formula	space group	system	method	remark	result	expt.
cubic Pt4AlGa3Ge4	No. 215	-	optB86b-vdW	-	density of states within about 0.4 eV of the Fermi level 0.315 states/eV per atom	-
monoclinic Nb2O5	No. 11	-	DD-r2SCANH	-	calculated band gap 4.82 eV	Nb2O5 (amorphous): band gap = 3.4 eV
TlInCd2F4Cl2	I4mm	at 1 GPa	evGW0@PBEsol	-	calculated band gap 3.48 eV	-
monoclinic YAuS2	No. 10	-	GGA-PBEsol	-	formation energy -1.26 eV/atom	-
tetragonal Mn2AlGe	No. 107	under uniaxial strain of +1% in the [110] direction	optPBE-vdW	-	mean Fermi velocity 1.843 10⁵ m/s; energy relative to the unstrained cell 0.905 meV/atom; uniaxial stress, positive in tension 2.232 GPa	-
orthorhombic ZrCoZn	No. 63	under uniaxial strain of -1.6% in the [001] direction	r²SCAN	-	lattice constant a 4.024 Å; lattice constant b 8.984 Å; lattice constant c 5.004 Å; density 7.914 g/cm³; mean distance to the nearest neighbour 2.567 Å; shortest distance from Zr to its first shell of neighbours 2.678 Å	-
Ag2PbO2	C2/c	+2.4% biaxial strain in the (010) plane, other dimensions held	r²SCAN	-	mean distance to the nearest neighbour 2.139 Å; shortest distance from Ag to its first shell of neighbours 2.108 Å; longest distance from Ag to its first shell of neighbours 2.122 Å	-
monoclinic NiPt4	No. 12	-	HSE06	-	density of states within about 0.4 eV of the Fermi level 0.536 states/eV per atom; spin polarisation near the Fermi level -24.44 %; largest spin moment on one atom 1.364 μB	-
orthorhombic CaO2	No. 63	with the lattice vectors of SrO2	GGA-PBEsol	-	mean distance to the nearest neighbour 1.813 Å; mean distance from the Ca site to its 8 nearest neighbours 2.522 Å	-
cubic V4SiTe8	No. 216	-	r²SCAN	-	density of states within about 0.4 eV of the Fermi level 0.444 states/eV per atom; spin polarisation near the Fermi level 82.13 %; largest spin moment on one atom 2.128 μB	-
rhombohedral BaLa2SnO6	No. 146	-	HSEsol+SOC	-	lowest optical phonon at the zone centre (negative if imaginary) 86.59 cm⁻¹	-
tetragonal YRu2Ga2C	No. 123	-	SevenNet-0 (machine-learned potential)	-	formation energy -0.48 eV/atom	-
tetragonal NiPt5Rh2	No. 139	-	r²SCAN	-	density of states within about 0.4 eV of the Fermi level 1.291 states/eV per atom; spin polarisation near the Fermi level -20.30 %; highest zone-centre vibration of the computed cell 228.8 cm⁻¹; largest spin moment on one atom 1.120 μB; energy of mixing from Ni3Rh and Pt3Rh in the Pm-3m structure -35.43 meV/atom	-
trigonal In2NP	No. 156	(0001)-plane biaxial strain: -1.5%	SevenNet-0+D3(BJ) (machine-learned potential)	-	energy relative to the unstrained cell 3.577 meV/atom; mean in-plane stress, positive in tension -1.916 GPa	-
cubic Ca2AuP	No. 225	-	B1WC	-	calculated band gap 0.83 eV	-
AgAl4Si	P4/mmm	-	SCAN+rVV10	doubtful	density of states within about 0.2 eV of the Fermi level 0.318 states/eV per atom	-